Simulation summary

Crystal & Space group & Case & Functional & Remark & Result \\
\hline
the reaction CHCHCHCHCH* → CHCHCCHCH* + H* on Rh(100) & - & - & optB88-vdW//rev-vdW-DF2 & the same calculation in rev-vdW-DF2 missed its lab check & activation barrier relative to the adsorbed reactant 0.17 eV \\
unmodified molybdenum (110) & - & ordered monolayer of the thiol C6HF5S (R-SH → RS* + ½ H2, R = pentafluorophenyl), 4.09 molecules per nm², 2 per cell & rev-vdW-DF2 & this kind of calculation missed its lab check; such changes were mostly too negative & work function shift ΔΦ on coating 0.21 eV \\
Ni2AuSn4 & R-3m & - & r2SCAN+SOC & not checked against measurements & squared Drude plasma frequency (ħω_p)² along a 40.6 eV²; c-axis Drude plasma energy squared 16.5 eV² \\
a-InGaO (In:Ga = 2:1) & - & O atom (neighbours Ga at 1.88 Å (which has 4 O), In at 2.13 Å (5 O), In at 2.23 Å (5 O), In at 2.53 Å (6 O); 1.82 Å from the defect) at an O vacancy (charge +2; the missing O was bonded to 1 In and 2 Ga; nearest metals Ga at 2.1 Å, Ga at 2.2 Å, In at 2.3 Å, Ga at 3.2 Å and In at 3.5 Å) & LAK on r2SCAN geometries & such values missed their lab check; a learned potential made the glass & nuclear quadrupole coupling constant C_Q of ¹⁷O -3.40 MHz; ηQ 0.78 \\
amorphous In-Zn oxide (In:Zn = 2:1) & - & O atom (bonded to 3 In and 1 Zn at 1.99 to 2.22 Å), defect-free, quenched sample 3 & LAK on r2SCAN geometries & such values missed their lab check; a learned potential made the glass & nuclear quadrupole coupling constant C_Q of ¹⁷O 2.03 MHz \\
perovskite BaTiO3 with 1 Nb for Ti and 1 N for O in 8 formula units & - & lowest arrangement found, stress-free, space group Cm, pseudocubic axes a ≤ b ≤ c & GGA-PBEsol & not checked against measurements; includes local shifts around the defects & polar displacement parallel to a averaged over titanium sites 0.084 Å; average Ti polar off-centering along b 0.084 Å; average polar shift of Ti in the c direction 0.144 Å \\
beta-gallium sesquioxide & - & titanium-on-gallium substitution adjacent to a beryllium-on-gallium substitution, charge +1, spin 1/2, on the Ga site with 4 O at a mean 1.84 Å and the Ga site with 6 O at a mean 2.00 Å, about Cs symmetry, nucleus: Ga with 6 O at 1.94 to 2.10 Å, 4.18 Å from the atom with the most spin, mean of 2 alike & PBEsol on HSE06 geometries & the isotropic part lacks core polarization & isotropic hf interaction constant a of ⁶⁹Ga -9.41 MHz; anisotropic part (A∥ − a_iso)/2 of the ⁶⁹Ga hyperfine interaction 0.19 MHz \\
Si(111), with one H on each top Si atom & - & Br atom (bonded to Si of the surface; one of 2 alike) of reacted Br2 (split into 2 × Br (on Si)), coverage 0.87 per nm² & PBEsol ΔSCF on r2SCAN+rVV10 geometries & its lab check passed, but had no case like this; other products may be lower & Br 3d5/2 binding energy (referenced to the vacuum level of the adsorbate-free surface, calibrated to one measured line) 73.95 eV \\
amorphous In-Ga-Zn-O (In:Ga:Zn = 10:1:1) & - & O atom (bonded to 4 In; 2.69 Å from the defect) at an O vacancy holding one H (charge -1; as H on metal; the missing O was bonded to 4 In; nearest metals In at 2.0 Å, In at 2.4 Å, Zn at 2.6 Å, In at 2.8 Å and In at 2.8 Å) & r²SCAN & such values missed their lab check; a learned potential made the glass; it may ionize in a larger cell; metals trap two of the electrons, and in HSE06 such forms are almost never as stable as charge +1; includes a lasting rearrangement of the glass; the sign means little, as η is near 1 & nuclear quadrupole coupling constant C_Q of ¹⁷O -1.90 MHz; ηQ 0.94 \\
Ni(dmap)2 adsorbed on Al/Ni-terminated NiAl(110) precovered with 12.2 Al per nm² & - & 1.64 nm² cell, dmap: 1-dimethylamino-2-propoxide & rev-vdW-DF2 & - & net QTAIM charge on the adsorbate -0.95 e; adsorption-induced work function change -1.51 eV \\
TS1 for Al–O bond cleavage in AlF₂(H₂O)-OAl(OH)₂(H₂O) (Al₂O₃ cluster model) by aqueous HF₂⁻ & - & 3 further explicit waters, etchant at 1 mol/L, a path on which the metal first binds the new group; at this point: Al-F forms and 2 H transfers & B3LYP-D4/C-PCM & - & length of the Al–O bond to the leaving group 1.906 Å; magnitude of the imaginary wavenumber 93 cm⁻¹; incipient Al–F bond length 2.601 Å; angle between the forming bond and the leaving-group bond 86 deg \\
gas-phase ligand exchange PtH(MeCp)(CH3)2 + BH3 → PtH2(MeCp)(CH3) + BH2CH3 & - & - & PW6B95-D3(BJ)//ωB97X-D3(BJ) & not checked against measurements & enthalpy change of the reaction at 298 K -77.1 kJ mol⁻¹ \\
OH-terminated α-cristobalite SiO₂(101) with 4.9 single Si-OH groups per nm² & - & band of the antisymmetric deformation of CH3 bonded to N (12 modes per cell) at the reacting site after the step O-SiMe3* + Sn(NMe2)4 → O-Sn(NMe2)3* + SiMe3(NMe2) (earlier: SiMe3(NMe2) binds at O-H and loses NMe2 as HNMe2), 1.6 nm² cell & GGA-PBEsol & such values missed their lab check in r2SCAN+rVV10; the product may have lower forms & harmonic freq. (intensity-weighted avg.) 1418 cm⁻¹ \\
bixbyite In2O3 & Ia-3 & Te on O's site, net spin 0 μB at charge +2 and 1 μB at charge +1 & r²SCAN & one charge is never the lowest (negative U); from an extrapolated curve; such barriers missed their lab check, and real ones can be far lower & ΔEb for electron capture, q = +2 (classical, from potential energy curves along the configuration coordinate) 0.18 eV; Marcus activation energy for electron capture by the defect in charge state +2 0.18 eV \\
interstitial H near the interface of pseudomorphic Al0.5Ga0.5N on GaN(0001) & - & 2.7 Å into the GaN from interface 1, the Ga face, (0001), of GaN against Al0.5Ga0.5N, bonded to 1 N at charge +1, bonded to 3 Ga at charge -1, Fermi level at the VBM of GaN, against H2 molecules & r²SCAN & one site in one model; its depth differs with its charge; not checked against measurements & E_form(q = +1) -0.14 eV \\
initially bare α-Al2O3(1-102), after replacing 1.6 O per nm² by S & - & 1.22 nm² cell & HSE06//r2SCAN+rVV10 & - & Ev of the slab's upper half relative to E_vac -6.67 eV; conduction band edge of the slab's upper half on the absolute (vacuum) scale -1.98 eV \\
third transition state in the aqueous cleavage of the Si-O bond of SiF3-OAl(OH)2(H2O) (a cluster model of a silicate of Al) by water (helped by H3PO4) & - & 3 further explicit waters, etchant at 1 mol/L, associative path; at this point: H transfer & ωB97M-V/SMD//B3LYP-D4 & - & Si-O WBO (bond to leaving group) 0.47; net atomic charge of the silicon centre from intrinsic atomic orbitals 1.94 e; intrinsic atomic orbital (IAO) charge of the departing oxygen -0.86 e \\
amorphous ZrO₂/amorphous Al₂O₃ heterostructure & - & Zr atom (bonded to 5 O at 2.03 to 2.14 Å; 2.1 Å from the defect's centre; 0.9 Å into the amorphous ZrO2 from the interface) at an O vacancy (charge 0; 1.9 Å into the amorphous ZrO2 from the interface) in a stack & HSE & one small model of the interface & ground-state IAO charge of Zr 1.37 e \\
gas-phase ligand-exchange reaction RhF₆ + BCl₃ → RhClF₅ + BCl₂F & - & - & r2SCAN-D4//ωB97X-D3(BJ) & not checked against measurements & enthalpy change of the reaction at 298 K -90.0 kJ mol⁻¹ \\
ZB indium monophosphide & - & silicon-on-indium substitution adjacent to an oxygen-on-phosphorus substitution, charge +2 & r²SCAN & such values missed their lab check, which had only other elements; one k-point can split like atoms by about 0.3 eV & P 2p core-electron binding energy shift ΔCEBE referenced to defect-free bulk (initial-state model, mean of 2 atoms at a distance of 2.7 Å from the defect centre) 0.67 eV; initial-state P 2p core-level binding energy shift relative to the pristine crystal for an atom 2.8 Å from the defect center 0.80 eV; initial-state In 3d core-level binding energy shift relative to the pristine crystal for an atom 2.9 Å from the defect center 1.08 eV; In 3d core-electron binding energy shift ΔCEBE referenced to defect-free bulk (initial-state model, mean of 2 atoms at a distance of 3.9 Å from the defect centre) 1.09 eV; In 3d core-electron binding energy shift ΔCEBE referenced to defect-free bulk (initial-state model, mean of 2 atoms at a distance of 4.0 Å from the defect centre) 0.40 eV; P 2p core-electron binding energy shift ΔCEBE referenced to defect-free bulk (initial-state model, mean of 2 atoms at a distance of 4.2 Å from the defect centre) 0.41 eV \\
gaseous Mg(EtCp)(OH) & - & name: (ethylcyclopentadienyl)(hydroxo)magnesium & binary-encounter-Bethe (BEB) theory on Hartree-Fock orbitals with an ωB97M-V threshold & this method missed its lab check & total electron ionization (EI) cross-section maximum 19.8 Å² \\
single Co atom adsorbed on the Ir(111) surface at 1/4 ML Cl coverage & - & - & RPBE & the same calculation in r2SCAN+rVV10 missed its lab check on metal adatoms; the added element's arrangement is assumed & adsorption energy relative to the free atom (negative = bound) -4.482 eV \\
beryllium and hafnium co-doped GaN, rocksalt phase, at 25% and 25% of the cation sites, respectively & - & stress-free, one quasi-random Ga24Be12Hf12N48 cell & r2SCAN+rVV10 & this method missed its lab check & energy above the wurtzite phase 407.0 meV per formula unit \\
baddeleyite-type hafnium(IV) oxide & - & scandium-on-hafnium substitution adjacent to a carbon-on-oxygen substitution, charge 0, spin 1/2, on the O site with 3 Hf at a mean 2.08 Å, about C1 symmetry, nucleus: O with 4 Hf at 2.16 to 2.24 Å, 2.64 Å from the atom with the most spin & PBEsol on HSE06 geometries & - & ¹⁷O isotropic hyperfine coupling constant -12.0 MHz; uniaxial hyperfine constant b of the oxygen-17 nucleus (A∥ = a + 2b) -5.00 MHz; eQV_zz/h at the ¹⁷O nucleus -0.98 MHz; atomic spin population (Voronoi partitioning) 0.033 electrons \\